Simulation summary

r2SCAN+rVV10 gives the reaction [C2H2N3]H* + Hf(NMe2)4 → [C2H2N3]Hf(NMe2)3* + HNMe2 (Hf(NMe2)4 = tetrakis(dimethylamido)hafnium) at a full inhibitor layer of 1,2,4-triazole (bound by triazole → C2H3N3*; 3.8 per nm²), less one molecule per cell, on clean Ru(0001) (1.57 nm² cell) a Bader charge of the reacting H atom at the transition state of 0.48 e and a Bader charge of the reacting Hf atom at the transition state of 2.52 e.
r2SCAN on HSE06 geometries gives N on O's site in InGaZnO4 (P2/m) (Ga and Zn ordered in rows, charge 0, spin 1/2, on the O site with 2 Ga and 2 Zn at a mean 2.03 Å, about Cs symmetry, nucleus: Ga with 4 O at 1.87 to 2.20 Å and 1 N at 1.92 Å, 1.92 Å from the atom with the most spin, mean of 2 alike) (remark: the isotropic part lacks core polarization; in a test radical the isotropic part was over 25% off the all-electron value) an isotropic ⁶⁹Ga hyperfine coupling a of -126 MHz and an axial ⁶⁹Ga hyperfine coupling b (A∥ = a + 2b) of 1.69 MHz.
r2SCAN on HSE06 geometries gives interstitial Ni in 4H-SiC (P63mc) (4H polytype, charge +1, spin 1/2, about Cs symmetry, nucleus: Si with 4 C at 1.85 to 1.89 Å, 3.79 Å from the atom with the most spin, mean of 2 alike) (remark: the isotropic part lacks core polarization) an isotropic ²⁹Si hyperfine coupling a of -7.44 MHz and an axial ²⁹Si hyperfine coupling b (A∥ = a + 2b) of -3.01 MHz.
PBE0-D3(BJ) predicts that the gas-phase reaction Lu(NEt2)3 → LuH(NEt2)2 + EtN=CHMe (remark: not checked against measurements; the saddle lies below the separated products) has an activation enthalpy at 298 K (one step) of 86.8 kJ/mol and an activation entropy at 298 K and 1 bar (one step) of -7 J/(mol K).
transition-state theory on r2SCAN+rVV10 (no better than guessing on published processes) gives the initial uptake of bis(ethylcyclopentadienyl)ruthenium after the inhibitor acetylacetone (enol) (100 Pa; a layer with a one-molecule gap in each cell wherever it stays) on OH-terminated Cu2O(100) (5.6 bridging groups per nm², a model for native Cu oxide) relative to methyl-terminated amorphous SiO2 (2.8 Si-CH3 and 1.4 OH per nm², a model for SiOCH) (precursor at 10 Pa) (remark: this method missed its lab check on sticking probabilities; first steps on ideal surfaces, not a film's selectivity; one patch of a glass that a learned potential made; the limits are for a further step that takes 1 s or no time; the slab may have a lower form; this approach missed its lab check on selectivity; uptake on SiOCH may be too high; uptake on oxidised Cu may be too low) a lower limit of log10 of the uptake rate on oxidised Cu over that on SiOCH (150 °C) of 6.7 and a upper limit of log10 of the uptake rate on oxidised Cu over that on SiOCH (150 °C) of 10.7.
PBEsol on rescaled r2SCAN geometries gives a freestanding 0.69 nm (111) film of aluminum (Fm-3m) (3 atomic layers, with 7.3 Cl atoms/nm² adsorbed in an ordered layer on the top face, 300 K, current along [10-1]) (remark: not checked against measurements; partly reconstructed from the ideal cut; the adsorbed atoms are so close that they probably repel and overlap) a ballistic conductance per width of 13.6 G₀/nm, a ballistic conductance per cross-sectional area of 1.52 ×10¹⁵ S/m², a ratio to the bulk's ballistic conductance per area of 1.04, a ratio to the bulk's conductivity (at the same constant relaxation time) of 0.901 and a ratio to the clean film's ballistic conductance (along the same crystal direction) of 1.23.
B2GP-PLYP-D3(BJ)//ωB97X-D3(BJ) gives the gas-phase dissociative ionization e⁻ + SiF(OMe) → Si(OMe) + F⁺ + 2 e⁻ (remark: not checked against measurements) a thermochemical threshold energy at 0 K of 23.83 eV.
harmonic transition-state theory on rev-vdW-DF2 gives the reaction EtCpH* → (EtCp)* + H* on Si-terminated NiSi2(111) (EtCpH: 1-ethylcyclopentadiene) (remark: this method missed its lab check on barriers) a log10 of the forward rate constant in s⁻¹ (200 °C) of 4.3, a log10 of the forward rate constant in s⁻¹ (300 °C) of 6.1, a log10 of the forward rate constant in s⁻¹ (400 °C) of 7.3, a log10 of the backward rate constant in s⁻¹ (300 °C, per site at unit coverages) of 5.9 and a log10 of the reaction probability per collision from the gas (300 °C) of -0.6.
ωB97X-D3(BJ) gives the reactant complex of the gas-phase protolysis Co(acac)2 + HCOOH → Co(HCOO)(acac) + Hacac (quartet; Hacac: acetylacetone (enol), acac: acetylacetonate) a Co-O distance (bond that the reaction breaks) of 1.99 Å, a Co-O Mayer bond order (bond that the reaction breaks) of 0.70, a H-O distance (bond that the reaction breaks) of 1.03 Å, a H-O Mayer bond order (bond that the reaction breaks) of 0.84, a Co-O distance (bond that the reaction forms) of 2.14 Å and a Co-O Mayer bond order (bond that the reaction forms) of 0.29.
binary-encounter-Bethe (BEB) theory on Hartree-Fock orbitals with an ωB97M-V threshold gives gaseous TeMe(SH) (name: methyl(sulfanyl)tellurium) (remark: not checked against measurements) a total electron-impact ionization cross section at 70 eV of 12.2 Å², a total electron-impact ionization cross section at 100 eV of 11.3 Å², a total electron-impact ionization cross section at 200 eV of 8.36 Å², a total electron-impact ionization cross section at 500 eV of 4.65 Å² and a total electron-impact ionization cross section at 1000 eV of 2.75 Å².
r2SCAN+rVV10 predicts that the reaction O-H* + SiCl4 → O-SiCl3* + HCl on amorphous SiO2 with 4.1 OH/nm² (1.45 nm² cell) (remark: one patch of a glass that a learned potential made; the slab has a lower form) has a Bader charge of the reacting Si atom at the transition state of 3.02 e and a Bader charge of the reacting Cl atom at the transition state of -0.75 e.
HSE06-D3(BJ)//r2SCAN+rVV10 gives a full inhibitor layer of dichlorodimethylsilane (bound by SiMe2Cl2 + H* → SiC2H6Cl* + HCl) on amorphous Al2O3 with 7.2 OH/nm² (1.11 nm² cell, 3.6 molecules per nm²) (remark: r2SCAN+rVV10 missed its lab check on layers' densities and losses; one patch of a glass that a learned potential made; the slab has a lower form) a mean reaction energy per molecule of -0.54 eV and a reaction energy of putting back the most weakly held molecule of -0.04 eV.
rev-vdW-DF2 gives an ordered monolayer of the thiol C4H10S (R-SH → RS* + ½ H2, R = butyl) on clean W(110) (3.54 molecules per nm², 1 per cell) (remark: not checked against measurements) a reaction energy per molecule (from the uncoated surface and the gas, negative if favourable) of -2.70 eV, a reaction energy per area (from the uncoated surface and the gas, negative if favourable) of -9.5 eV/nm² and a work function of the uncoated surface of 5.06 eV.
LDA gives wurtzite AlN doped with 8.33% B on the cation sites ((0001) film at -3% biaxial strain, one quasi-random Al44B4N48 cell) (remark: not checked against measurements) a lattice constant a of 2.954 Å and a lattice constant c of 4.961 Å.
r2SCAN on r2SCAN+rVV10 geometries gives a C atom (bonded to 3 H and C) of intact adsorbed acetic acid on clean GaN(10-10) (coverage 1.01 per nm²) (remark: at best metastable, as a reacted form is lower) a Bader charge of C (ground state) of 0.02 e, a Bader charge of C (with the core hole, counting its charge) of -1.12 e and an adsorbate's gain of Bader electrons with the core hole (which overstates the charge transfer) of 0.25.
ωB97M(2)//PBE0-D3(BJ) predicts that the gas-phase reaction Si3H8 + H2O → SiH2(SiH3)(OH) + SiH4 (remark: not checked against measurements) has a reaction enthalpy at 298 K of -75.6 kJ/mol.
r²SCAN predicts that germanium at the Σ5 (210)[001] symmetric tilt grain boundary in bcc molybdenum (substituting on the most open Mo site, one solute atom per 0.89 nm²) (remark: this method missed its lab check) has a segregation energy from a substitutional site in bulk Mo (negative if bound) of 0.01 eV.
transition-state theory on r2SCAN+rVV10 with PBEsol's prefactor predicts that a single Cu adatom on two layers of pseudomorphic Rh on Ir(111) (remark: not checked against measurements; the program warned about an electronic state; the slab's magnetism may be an artefact; the added element's arrangement is assumed) has a rate per path of hopping in the easiest direction (25 °C) of 1.5e+10 s⁻¹ and a rate per path of hopping in the easiest direction (100 °C) of 4.1e+10 s⁻¹.
scalar-relativistic ωB97M-V gives the isolated neutral C–N diatomic system (lowest electronic state found, relative to the separate atoms) (remark: not checked against measurements) an interaction energy (0.05 Å apart) of 8781.4 eV, an interaction energy (0.07 Å apart) of 5636.0 eV, an interaction energy (0.1 Å apart) of 3402.1 eV, an interaction energy (0.125 Å apart) of 2411.8 eV, an interaction energy (0.15 Å apart) of 1778.9 eV and an interaction energy (0.2 Å apart) of 1044.6 eV.
B2GP-PLYP-D3(BJ)//ωB97X-D3(BJ) predicts that the gas-phase electron-impact dissociative ionization e + AlClI → AlI⁺ + Cl + 2e (remark: not checked against measurements) has a thermochemical threshold energy at 0 K of 11.69 eV.
r2SCAN ΔSCF predicts that a vacancy–Sn defect pair (VZn–SnZn) in zinc oxide (charge 0, atom: Sn with 5 O at 1.93 to 2.26 Å, part of the defect) (remark: such values missed their lab check, which had only other elements) has a core-level Sn 3d binding-energy shift (relative to Sn on Zn's site at charge +2) of -1.20 eV, an initial-state part of the Sn 3d shift (relative to Sn on Zn's site at charge +2) of -1.23 eV and a final-state (screening) part of the Sn 3d shift (relative to Sn on Zn's site at charge +2) of 0.03 eV.
CCSD(T)//ωB97X-D3(BJ) predicts that the gas-phase dissociative electron attachment e⁻ + Al(Me-amd) → Al + Me-amd⁻ (Me-amd: N,N'-dimethylacetamidinato) (remark: not checked against measurements) has a thermochemical threshold energy at 0 K of 2.66 eV.
HSE06 gives a Si dangling bond (backed by three O) with added Cl near the interface of SiO2 on Si(110) (4.3 Å into the amorphous SiO2 from interface 2) (remark: one site in one model; the site was built around H, so may be tight; a lower structure may be missing; not checked against measurements) a passivation reaction energy (negative if exothermic) exchanging atoms with Cl2 molecules (Fermi level at mid-gap of Si) of -3.08 eV and a passivation reaction energy (negative if exothermic) from HCl, releasing 1/2 H2 (Fermi level at mid-gap of Si) of -2.10 eV.
PBEsol on rescaled r2SCAN geometries gives one additional C atom incorporated in an amorphous WSi2 matrix (in one cell, at the highest saddle of the easiest endless path, with nearby atoms Si 1.84, W 1.97, W 2.18, W 2.45 Å away, without zero-point energy) (remark: not checked against measurements; a cell of the glass isn't fully settled; for H in metallic glasses such barriers are mostly above the measured ones; a learned potential made the glass) an activation energy of permeation (per atom, from diamond) of 2.49 eV and an activation energy of diffusion of 2.41 eV.